Calculated properties

DFT-LDA predicts that rhombohedral Se1 Te4 Zn5 in R3m has an electron effective mass of 0.10 m_e. DFT (PBE) predicts that Ge3Sn3N8 in P-6 has an electron effective mass of 0.15 m_e. DFT-LDA predicts that orthorhombic H1 O2 Sc1 in Cmc2_1 (under 6 GPa) has an electron effective mass of 1.50 m_e. DFT (PBE) gives trigonal Al3 Ga1 In2 N6 in P31m (ε_[0001] = -1.2%, uniaxial) an electron effective mass of 0.18 m_e. DFT (PBE) gives orthorhombic Cl1 H2 Li1 O1 in Cmcm (+1.5% (100) biaxial strain) an electron effective mass of 0.48 m_e. rSCAN gives tetragonal Al2 Ga1 P3 in I-4m2 (+1% (100) biaxial strain) (remark: doubtful) an electron effective mass of 0.34 m_e. r2SCAN meta-GGA predicts that tetragonal O9 Pb1 Sr2 Ti3 in P4/mmm has an electron effective mass of 0.66 m_e. r2SCAN meta-GGA gives trigonal Pb2 Se1 Te2 Zn1 in P3m1 an electron effective mass of 0.20 m_e. DFT (PBE) predicts that orthorhombic Ba1 Ca1 O6 Ti2 in Amm2 (-1% (001) biaxial strain) has an electron effective mass of 0.78 m_e. TPSS gives tetragonal Ba2 O6 Sn1 Ti1 in P4/mmm (-2% (001) biaxial strain) an electron effective mass of 0.66 m_e. DFT (PBEsol) predicts that monoclinic Mo1 O6 W1 in P2_1 (remark: doubtful) has an electron effective mass of 0.47 m_e. r2SCAN+D3(BJ) predicts that calomel (mercury monochloride) has an electron effective mass of 0.59 m_e. DFT (PBEsol) predicts that a 2D sheet of Cl5 I1 Sn3 has an electron effective mass of 0.38 m_e. DFT (PBE) gives a 2D sheet of Ga1 In5 Se4 Te2 (under an in-plane biaxial strain of +3%) an electron effective mass of 0.17 m_e. DFT (PBE) gives scheelite-type NaO4I (+3% (001) biaxial strain) an electron effective mass of 0.56 m_e. r2SCAN+rVV10 gives tetragonal NaReO4 (sodium rhenate(VII)) in I4_1/a (+1.2% (001) biaxial strain) an electron effective mass of 3.59 m_e. DFT (PBE) predicts that tetragonal Hf1 O6 Pb2 Zr1 in P4mm has an electron effective mass of 0.33 m_e. WC gives cubic lead(II) titanate in Pm-3m (under 4 GPa) (remark: doubtful) an electron effective mass of 0.64 m_e. DFT-LDA predicts that monoclinic Au1 I4 Li1 in P2_1/c (+1.5% equibiaxial strain in (001), other strain components zero) has an electron effective mass of 0.58 m_e. DFT (PBEsol) gives monoclinic Ba1 O6 Sr2 Zn3 in C2 an electron effective mass of 0.35 m_e. r2SCAN meta-GGA predicts that monoclinic K2TiCl6 (potassium hexachlorotitanate(IV)) in P2_1/c (same cell size and shape as K2SnCl6) (remark: doubtful) has an electron effective mass of 3.55 m_e. DFT (PBE) predicts that Zn2SnGeO6 in R3 (+2.25% biaxial strain in the (0001) plane) has an electron effective mass of 0.17 m_e. DFT (PBE) predicts that a 2D sheet of BiCl3 (bismuth(III) chloride) (uniaxial strain εyy = +0.8%, y in-plane and ⊥ shortest lattice vector) has an electron effective mass of 0.81 m_e. DFT (PBE) gives BaMgC2O6 in R-3c (at 4 GPa) an electron effective mass of 1.04 m_e. GLLB-SC predicts that Sc3InN4 in Cmmm (-1.2% biaxial strain in the (001) plane) has an electron effective mass of 0.41 m_e. PBE+D3(BJ) gives rhombohedral Ga1 In1 S1 Se1 in R3m an electron effective mass of 0.12 m_e. DFT (PBE) predicts that monoclinic Cd1 Cl4 Mg1 in C2/m has an electron effective mass of 0.45 m_e. DFT (PBE) predicts that rhombohedral Al1 Ga1 In1 O6 Sc1 in R3 (ε_[0001] = +1.5%, uniaxial) has an electron effective mass of 0.34 m_e. RPBE predicts that HfWO5 in Pmn21 (-1.5% uniaxial strain along [100]) has an electron effective mass of 0.81 m_e. DFT (PBE) predicts that tetragonal O6 Pb2 Sn1 Ti1 in P4/mmm has an electron effective mass of 0.30 m_e. DFT-LDA predicts that orthorhombic Cd3 Se1 Te2 in Imm2 (shear strain of +3.6% between the [010] and [100] directions) has an electron effective mass of 0.05 m_e. PBE+D3(BJ) gives a 2D sheet of S3 Sb4 Te3 an electron effective mass of 0.15 m_e.